* W in Im-3m, vacancy-trapped sulfur, S coordinated by 9 W: r2SCAN (remark: rough, from a coarse k-mesh) Ω_rel -1.2 Å3
* manganese on the Sc sublattice at the Σ5 (210)[001] symmetric tilt grain boundary in L1₂-ordered Al3Sc, 2.68 solute atoms/nm²: LDA + Landauer transport (remark: the same calculation in r2SCAN missed its lab check on pure metals' clean boundaries; what a magnetic solute adds depends strongly on the functional; may not be converged) solute contribution to the specific grain boundary resistance 0.46 fΩ m², area-normalized resistance 1.94 fΩ m², mean electron reflectivity 52.9 %, Landauer conductance per unit area 0.2721 ×10¹⁵ S/m²
* bare Cu2O(111), reaction Cu* + HCOOH(g) → Cu vacancy holding 1 H + Cu(HCOO)(g) at a top Cu atom (originally bonded to 1 O), 1.24 nm² cell: RPBE//r2SCAN+rVV10 (remark: r2SCAN+rVV10 missed its lab check on which materials etch; its electronic state is in doubt) overall reaction energy per atom removed 1.52 eV
* polar orthorhombic ZrO2 with Ge substituting for 6.25% of the cations, (001) layer under equibiaxial strain of -1%, one Zr30Ge2O64 special quasi-random cell, domain-wall-free switching through Pbcm with oxygen displaced across the cation layers: r2SCAN (remark: not checked against measurements) energy barrier for polarization reversal 153.5 meV per formula unit, ΔE(reversed − initial), same dopant site occupancy 0.3 meV per formula unit, spontaneous polarization Ps (half the switched charge along c) 77.3 μC/cm2